Calculated properties

Calculations on MgCp2 adsorbed on bare Si0.5Ge0.5(100), with buckled dimers (p(2×2)) (coverage 0.82 per nm², intact) with r2SCAN+rVV10 (remark: partly dissociated, with a bond stretched by over 18%; one random arrangement of the alloy) yield a closest bonding distance of adsorbate Mg to surface Ge of 2.69 Å, a closest bonding distance of adsorbate C to surface Si of 2.05 Å, a largest Mg-C bond length change upon adsorption of 1.031 Å, a largest C-C bond length change upon adsorption of -0.053 Å and a largest C-H bond length change upon adsorption of 0.014 Å.